Relaxed structures from a DFT study of the gas-phase abstraction Ti(CH3)2Cp2 + OH → Ti(CH2)(CH3)Cp2 + H2O

They can include metastable forms and fragments. Learned potentials proposed many of the starting structures.

The reactants' complex (12 C, 17 H, 1 O and 1 Ti atoms, doublet), relaxed in ωB97X-D3(BJ):
31
pbc="F F F"
Ti 0.063 -0.118 -0.24
C -0.118 0.877 1.659
H 0.122 1.945 1.541
H 0.585 0.426 2.377
H -1.142 0.787 2.062
C 2.129 0.429 -0.332
H 2.614 0.075 -1.258
H 2.678 0.001 0.519
H 2.234 1.524 -0.295
C 0.161 1.338 -2.132
H 1.117 1.558 -2.603
C -0.435 2.071 -1.084
H -0.005 2.94 -0.589
C -1.666 1.452 -0.755
H -2.353 1.771 0.027
C -1.827 0.331 -1.597
H -2.675 -0.352 -1.6
C -0.688 0.251 -2.444
H -0.511 -0.494 -3.217
C 1.06 -2.28 -0.43
H 1.992 -2.393 -0.982
C -0.242 -2.349 -0.973
H -0.493 -2.557 -2.011
C -1.168 -2.105 0.077
H -2.253 -2.1 -0.01
C -0.432 -1.907 1.268
H -0.85 -1.696 2.25
C 0.941 -2.003 0.953
H 1.766 -1.852 1.647
O -0.366 2.449 4.515
H -0.237 1.986 3.657
